DFT results

[r²SCAN+D4] KLiSO4 in P31c, Cd substituting for Li, 1 in 6: total spin magnetic moment of the cell = 1 μ_B, largest local spin magnetic moment μ_spin = 0.193 μ_B
[r²SCAN] BGe₂Hf₆ in P31m, neutral Hf-site vacancy (V(Hf)) (14-fold site), vs. pure elements, 27 atoms/cell: formation energy = 3.9 eV
[SevenNet-0 (machine-learned potential)] CdPb₄S₂SeTe₂ in C2/m: formation energy per atom = -0.5 eV/atom
[SevenNet-l3i5 (machine-learned potential)] Cd₂Cl₇Rb₃ in I4/mmm, (001)-oriented surface, 13.1-Å-thick slab: surface energy γ = 0.1 J m-2
[HSE06+D3] Bi₂CaS₄ in R3̄m: theoretical band gap = 2.0 eV
[r²SCAN] ordered In₀.₃₇₅Al₀.₆₂₅P₀.₇₅Sb₀.₂₅ in Cm, neutral In-site vacancy (V(In)) (site 1 of 3), 48 atoms per supercell: D(E) averaged from about 0.4 eV below to about 0.4 eV above E_F = 0.168 states/eV per atom
[HSE] zincite (OZn), substitutional Mo on the Zn site (Mo(Zn)), substitution level 1/18 (remark: doubtful: the moment doesn't fit the electron count, so bands are partly filled on this k-mesh): theoretical largest energy gap near the Fermi level = 1.382 eV, theoretical occupied-unoccupied gap = 0.000 eV, total spin magnetic moment of the cell = 2.25 μ_B, largest local spin magnetic moment μ_spin = 1.738 μ_B [expt.: undoped OZn (hexagonal, P63mc): band gap 3.35 eV]
[HSE] HLiO₇SrTa₂ in Ama2, substitutional Ru on the Ta site (Ru(Ta)) (6-fold site), with 25% ruthenium (remark: doubtful: differences from other cells or methods may come from unequal k-meshes, smearings or other settings): largest local spin magnetic moment μ_spin = 1.751 μ_B